According to DFT (PBEsol), Zr7C3N4 [No. 166] (-1% uniaxial strain parallel to [11-20]) has a density of states within about 0.4 eV of the Fermi energy of 0.267 states/eV per atom, a total energy per atom referenced to zero strain of 1.687 meV per atom and an axial stress under uniaxial loading (tensile positive) of -4.261 GPa.
According to BEEF-vdW, C20H16Br4InS8Se8 [No. 2] (at 2 GPa) has a density of states within about 0.4 eV of the Fermi energy of 0.064 states/eV per atom.
At the r2SCAN meta-GGA level, ordered Ag5Te2Se0.5S0.5 [No. 5] (at 3 GPa) shows a density of states within about 0.4 eV of the Fermi energy of 0.349 states/eV per atom.
At the OFR2 level, Ti3NbAl12 [No. 229] shows a density of states within about 0.4 eV of the Fermi energy of 0.567 states/eV per atom.
At the HSE06 hybrid DFT level, Ti6MoCu [No. 47] shows a density of states within about 0.4 eV of the Fermi energy of 0.980 states/eV per atom.
According to DFT (PBEsol), VTi2Si3C6 [No. 156] (-1% uniaxial strain parallel to [11-20]) has a density of states within about 0.4 eV of the Fermi energy of 0.300 states/eV per atom, a total energy per atom referenced to zero strain of 1.121 meV per atom and an axial stress under uniaxial loading (tensile positive) of -3.087 GPa.
According to MS0, CsMnFeO6 [P-31m] (remark: not the ground state) has a density of states within about 0.4 eV of the Fermi energy of 0.456 states/eV per atom, a spin polarization P close to the Fermi level of 40.41 % and a maximum spin magnetic moment on a single atom of 2.106 μB.
According to DFT (PBEsol), MnFe5Co6 [No. 65] (remark: doubtful) has a density of states within about 0.4 eV of the Fermi energy of 1.352 states/eV per atom, a spin polarization P close to the Fermi level of -9.09 %, a modulus of rigidity (Hill average) of 101.6 GPa, a VRH-averaged elastic modulus E of 241.6 GPa, a maximum spin magnetic moment on a single atom of 2.262 μB and a Poisson's ratio (Voigt–Reuss–Hill average) of 0.189.
According to optB88-vdW, niobium ditelluride [No. 205] has a density of states within about 0.4 eV of the Fermi energy of 1.372 states/eV per atom.
According to WC, ordered Ru3Al2Si0.5Ge0.5 [No. 12] (-0.5% uniaxial strain parallel to [100]) has a density of states within about 0.4 eV of the Fermi energy of 0.566 states/eV per atom.
According to r2SCAN meta-GGA, Fe5B2Si [No. 140] ([100] axis strained by +2.4%, remaining dimensions unchanged) has a density of states within about 0.4 eV of the Fermi energy of 0.533 states/eV per atom, a spin polarization P close to the Fermi level of -42.98 %, a maximum spin magnetic moment on a single atom of 2.622 μB, a total energy per atom referenced to zero strain of 5.792 meV per atom and an axial stress under uniaxial loading (tensile positive) of 7.796 GPa.
According to BEEF-vdW, Sc2CrNi9 [No. 123] (+1.5% uniaxial strain parallel to [001]) has a density of states within about 0.4 eV of the Fermi energy of 1.014 states/eV per atom, a spin polarization P close to the Fermi level of 33.05 %, a maximum spin magnetic moment on a single atom of 1.748 μB, a total energy per atom referenced to zero strain of 1.194 meV per atom and an axial stress under uniaxial loading (tensile positive) of 2.133 GPa.
According to r2SCAN meta-GGA, ordered CoSe0.5S0.5 [No. 164] has a density of states within about 0.4 eV of the Fermi energy of 0.719 states/eV per atom.
According to r2SCAN meta-GGA, Ni6Pd2Sn3Sb [Pmm2] (+0.5% uniaxial strain along [001]) has a density of states within about 0.4 eV of the Fermi energy of 0.618 states/eV per atom, a total energy per atom referenced to zero strain of 0.175 meV per atom and an axial stress under uniaxial loading (tensile positive) of 0.699 GPa.
According to BEEF-vdW, Co2PtAl4 [R3m] (R3m order with 75% unlike pairs) has a density of states within about 0.4 eV of the Fermi energy of 0.451 states/eV per atom.
According to TM, Au6In5 [No. 12] (remark: doubtful: it relaxed to a cell whose proportions differ from the given one's by over 8%) has a density of states within about 0.4 eV of the Fermi energy of 0.318 states/eV per atom.